DFT results

r2SCAN run on CdZrMo2S6 (space group P6_3/m, #176) finished: magnetization M = 0.0 μ_B/atom
r2SCAN run on NaSrPd4 (space group Cmmm, #65) finished: magnetization M = 0.0 μ_B/atom